DFT results

* P42/nmc tetragonal Hf0.5Zr0.5O2, Ca on 6.25% of cation sites, compensating O vacancies on 3.12% of O sites, epitaxially strained to the (001) plane of the polar phase at 0% biaxial strain, in its own lowest-energy orientation, single Hf15Zr15Ca2O62 SQS: r²SCAN+rVV10 (remark: not checked against measurements; the tetragonal cell is distorted, and is tetragonal only on average) mean high-frequency relative permittivity 4.78
* beta-Si3N4 (space group P63/m), Ge on Si's site next to a vacancy of N, on the N site with 3 Si neighbours at a mean 1.73 Å, net spin 0 μB at charge +3 and 1 μB at charge +2: DFT-HSE06 (remark: one charge is never the lowest (negative U); such values missed their lab check) structural relaxation energy of the q = +3 state from the atomic positions of the q = +2 state 1.58 eV, structural relaxation energy of the q = +2 state from the atomic positions of the q = +3 state 2.30 eV
* sapphire (Al2O3), N substitutional on O paired with a C substitutional on Al (NO–CAl), charge -2, C1 symmetry, atom: the defect's C, with 1 N as neighbours: DFT-r2SCAN Einstein frequency along the stiffest axis (all other atoms fixed) 1284 1/cm, Einstein wavenumber along the intermediate principal axis (all other atoms fixed) 532 1/cm, single-atom vibrational frequency in the softest direction with all other atoms frozen 455 1/cm
* amorphous InGaZnO4 (cooled at 270 K/ps), O atom (bonded to 1 In, 1 Ga and 2 Zn; 3.18 Å from the defect) at an O vacancy holding two H (charge +2; as one H on metal and a hydroxyl; the missing O was bonded to 2 In and 2 Zn; nearest metals Zn at 1.7 Å, Zn at 1.9 Å, In at 2.9 Å, In at 3.4 Å and Ga at 3.5 Å): LAK on r²SCAN geometries (remark: such values missed their lab check; a learned potential made the glass; includes a lasting rearrangement of the glass) ¹⁷O C_Q 2.06 MHz
* the gas-phase ligand exchange SiF4 + AlH(CH3)2 → SiHF3 + Al(CH3)2F: ωB97X-D3(BJ) r_Si–H (new bond in product 1) 1.46 Å, Si-H Mayer BO (bond formed, product 1) 0.97, partial atomic charge (Hirshfeld) on Si in product 1 0.61 e, distance between the newly bonded Al and F atoms in the second product 1.67 Å, Mayer bond order between the newly bonded Al and F atoms in the second product 1.06, q(Al) (Hirshfeld, second product) 0.65 e
* Pt (space group Fm-3m), V on Pt's site at the intrinsic stacking fault on (111): RPBE on r²SCAN geometries (remark: not checked against measurements; this method finds another magnetic state) E_seg at the site nearest the fault plane, negative for binding -0.003 eV, E_seg at the most stable site near the fault, negative for binding -0.032 eV
* 3C-SiC (space group F-43m) with 1.56% of the C atoms replaced by Te (7.6×10²⁰ cm⁻³), regularly spaced neutral dopants, constrained to the pristine r2SCAN cell, no SO coupling: DFT-r2SCAN (remark: not checked against measurements) electron–dopant coupling strength (RMS matrix element × cell volume, Δk = 1.44 Å⁻¹, 0.00 eV from the CB edge) 210 eV Å³
* α-cristobalite SiO2(101) with a single-silanol density of 4.9 nm⁻², band of the rock of CH3 bonded to O (2 modes per cell) at the reacting site after the step O-H* + Hf(MeCp)2Me(OMe) → O-Hf(MeCp)2(OMe)* + CH4, 1.6 nm² surface cell: r²SCAN+rVV10 (remark: not checked against measurements; the product may have lower forms) IR band intensity per simulation cell (electric field along the surface normal) 0.2 km/mol
* gaseous AlH(NMe2), name: (dimethylamido)hydridoaluminium: ωB97M-V//ωB97X-D3(BJ) (remark: not checked against measurements) vertical ionization energy 7.41 eV, adiabatic ionisation potential (AIP) 6.52 eV, EA_v 0.74 eV, electron affinity (adiabatic) 1.14 eV, vertical detachment energy (VDE) of the anion 1.39 eV
* Al_Si substitutional defect at the Σ5 (310)[001] symmetric tilt GB in CoSi2 (fluorite), 0.89 nm² per solute atom: DFT-r2SCAN (remark: not checked against measurements) minimum segregation energy over all sites, relative to a substitutional site in bulk CoSi2 (negative if bound) -0.63 eV
* elementary step RuO4* → RuO3* + O* on CO-covered Ru(0001) with 7.9 preadsorbed CO per nm², supercell area of 1.02 nm²: harmonic transition-state theory on RPBE//rev-vdW-DF2 log10 of the reverse rate coefficient in s⁻¹ per surface site at 300 °C, for unit coverages of the reacting species 6.2, log10 of the reactive sticking probability at 300 °C, assuming no blocking by the layer -1.5
* gaseous hexafluoroethane (C2F6), C atom (bonded to 3 F and C; one of 2 alike), isolated gas-phase molecule: HSE06 ΔSCF on r²SCAN+rVV10 geometries C 1s XPS binding energy on the vacuum scale with single-line experimental calibration 299.91 eV, C 1s XPS peak shift in binding energy, referenced to C with 4 bonded H neighbours in CH4 vapour 9.07 eV
* lanthanum substituted on the hafnium site at the 180° domain wall on (100) in ferroelectric Pca2_1 Hf0.5Zr0.5O2, with the tetragonal pattern reversed and the polar layers in register, cations ordered in planes that alternate along c, charge -1, defect at (0, 0, 0) of the non-polar parent's cell, one defect per 51 Å² of wall, wall moving with oxygen crossing the cation plane: r²SCAN on r²SCAN+rVV10 geometries (remark: not checked against measurements) intrinsic domain-wall motion barrier (no defect) for the same wall area 0.105 eV
* In-Ga-Zn oxide (amorphous, 5:1:6 metal atomic ratio), Zn atom (bonded to 4 O; 3.50 Å from the defect) at an O vacancy holding two H (charge 0; as two H on metals; the missing O was bonded to 2 In and 1 Ga; nearest metals Ga at 1.8 Å, In at 2.1 Å, Zn at 3.0 Å, In at 3.2 Å and Zn at 3.4 Å): DFT-r2SCAN (remark: not checked against measurements; a learned potential made the glass; includes a lasting rearrangement of the glass; with the core hole its sign may differ) Zn 1s XPS binding energy shift (initial-state approximation) referenced to the mean of all Zn sites in the defect-free film 0.12 eV, Zn 1s BE shift (initial state only, same atom, defective minus pristine) -0.15 eV
* hexagonal close-packed Ti, Re substitutional (ReTi): DFT-r2SCAN (remark: the same calculation in PBEsol missed its lab check) algebraically smallest eigenvalue of Pij, the elastic dipole tensor (positive if the crystal expands) -9.5 eV, second-largest principal component of the elastic dipole tensor (positive if the defect expands the lattice) -3.9 eV, P1 (elastic dipole principal values ordered P1 ≥ P2 ≥ P3, positive for dilatation of the crystal) 4.2 eV
* gas-phase reaction Co(MeCp)(CO)2 + H2 → CoH(CO)2 + MeCpH: ωB97M(2)//PBE0-D3(BJ) (remark: not checked against measurements; far from the other functionals; a ground state's spin is unsure) ΔH_rxn at 298 K 414.1 kJ/mol
* reaction SiI2OH* → SiIOH* + I* on CsCl-type RuSi(110): non-spin-polarized r²SCAN+rVV10//rev-vdW-DF2 in VASP (remark: the same calculation in rev-vdW-DF2 missed its lab check; these minima needn't be the lowest) Ea (forward, from the last local minimum before the TS) 0.177 eV, intrinsic reverse barrier from the local minimum adjoining the transition state on the product side 0.016 eV
* gas-phase ligand exchange Ir(acac)(CO)2 + SiH(CH3)3 → IrH(CO)2 + Si(CH3)3(OC(CH3)(CHC(CH3)(O))), acac: acetylacetonate: ωB97M-V//ωB97X-D3(BJ) (remark: not checked against measurements) enthalpy of the singlet transition state for step 2 of 2 relative to the separated reactants at 298 K 93.6 kJ/mol
* H substituting for one Si atom at a depth of 2.5 Å in Ni/Si-terminated NiSi(111), axes b < a < c, H sits at the side of the vacancy, whose formation is included: rev-vdW-DF2 (remark: this method missed its lab check on pure metals) substitution energy (H taken from gaseous ½ H2, Si returned to solid Si) 1.88 eV, E_segr from a like site at 4.9 Å depth to this site (negative if exothermic) 0.21 eV
* the third transition state in the aqueous cleavage of the Si-O bond of Si(OH)2F-OSi(OH)3 (a cluster model of SiO2) by HF with H3PO4, 3 further explicit waters, etchant at 1 mol/L, its parts already together, associative path; at this point: Si-O breaks: B3LYP-D4/C-PCM Si–O(leaving group) distance 2.222 Å, imag. freq. (abs. value) 119 1/cm
* the reactant complex of the gas-phase ligand exchange SiH2Cl2 + AlI3 → SiHCl2I + AlHI2, singlet: ωB97M-V//ωB97X-D3(BJ) (remark: not checked against measurements) 298 K enthalpy referenced to the isolated reactants -36.0 kJ/mol
* CC(O)CHC(CF2)O adsorbed on Cu(111): rev-vdW-DF2 Bader charge on the adsorbate (net) -1.32 e, work-function difference between the surface with and without the adsorbate, one adsorbate per 0.9 nm² 1.09 eV, top harmonic vibrational frequency of the adsorbed species 3068 1/cm
* amorphous In-Zn mixed oxide with a molar In-to-Zn ratio of 1:2, O atom (bonded to 1 In and 3 Zn; 3.92 Å from the defect) at an O vacancy (charge 0; the missing O was bonded to 2 In and 2 Zn; nearest metals In at 1.5 Å, Zn at 1.9 Å, In at 2.6 Å, Zn at 3.0 Å and Zn at 3.0 Å): DFT-r2SCAN (remark: such values missed their lab check; a learned potential made the glass) ¹⁷O C_Q -2.82 MHz, quadrupolar asymmetry parameter ηQ 0.57
* elementary step SiHF2* + * → SiHF* + F* on Mo(111): optB88-vdW//rev-vdW-DF2 (remark: the same calculation in rev-vdW-DF2 missed its lab check) forward activation barrier from the adsorbed reactant 0.42 eV
* SiBrCl* → SiBr* + Cl* on the Si/Ti-terminated C54-TiSi2(131) surface (lattice parameters a < b < c): optB88-vdW//rev-vdW-DF2 (remark: the same calculation in rev-vdW-DF2 missed its lab check; the top lies below the separated reactants or products) forward activation barrier from the adsorbed reactant 0.01 eV
* Ir (space group Fm-3m, #225), substrate-free layer, 0.77 nm thick, parallel to the (100) plane, thickness: 4 atomic layers, top-side adsorbate: ordered F at 6.7 atoms/nm², temperature: 300 K, transport direction: [001]: DFT-r2SCAN (remark: not checked against measurements) ballistic conductance per unit width 15.3 G₀/nm, area-specific ballistic conductance G_bal/A 1.54 ×10¹⁵ S/m², conductance per unit cross section relative to bulk in the ballistic limit 0.763, CRTA conductivity divided by the bulk value at identical τ 0.426, ballistic conductance normalized to the clean-film value in the same crystallographic direction 0.690
* Al/Ir-terminated IrAl(110) with adsorbed AlF: rev-vdW-DF2 d_min(Al–Ir), adsorbate Al to surface Ir 2.45 Å, shortest Al-Al bond length at the adsorbate/surface interface 2.89 Å, intramolecular Al–F bond length of the adsorbed species 1.66 Å
* gaseous GaHMe2, name: hydridodimethylgallium: ωB97M-V//ωB97X-D3(BJ) (remark: not checked against measurements) adiabatic ionisation potential (AIP) 8.92 eV
* electron-induced fragmentation of gas-phase ReO into O⁺, a neutral rhenium atom and 2 outgoing electrons: PBE0-D3(BJ)//ωB97X-D3(BJ) (remark: not checked against measurements; a ground state's spin is unsure; lacks the spin-orbit correction) thermochemical threshold Eth(0 K) 18.79 eV
* 4H-SiC, F interstitial defect paired with a N substitutional on C (F_i–N_C), 4H polytype, charge +1, spin 1/2, on the quasi-cubic site of C, about Cs symmetry, nucleus: F with 2 Si at 1.63 to 2.00 Å, part of the defect, 1.95 Å from the atom with the most spin: DD-PBE0 on HSE06 geometries (remark: this charge is never the stable one) ¹⁹F isotropic hyperfine interaction A_iso 489 MHz, b(¹⁹F) in A∥ = a + 2b 166 MHz, net unpaired spin inside the atomic Voronoi polyhedron 0.083 electrons
* Ti2Ni-type Hf2Rh, structure optimized with r2SCAN: PBEsol + Boltzmann transport with a constant relaxation time (remark: the same calculation in r2SCAN missed its lab check on Hall coefficients for a constant mean free path; the mean Hall coefficient's sign depends on the scattering that is assumed; may not be converged) normal Hall coefficient at 295 K (low field, negative for n-type conduction) 0.721 ×10⁻¹⁰ m³/C
* adsorbate-free Si(001)-(2x1), band of the Si-Cl stretch of Cl bonded to Si (one mode per cell) at the reacting site after the step SiH3Cl(g) → SiH2Cl* + H* (at the two atoms of one dimer (bare Si and bare Si)), 2.4 nm² surface cell: rev-vdW-DF2 (remark: not checked against measurements; the product may have lower forms) IR band intensity per simulation cell (electric field along the surface normal) 4.3 km/mol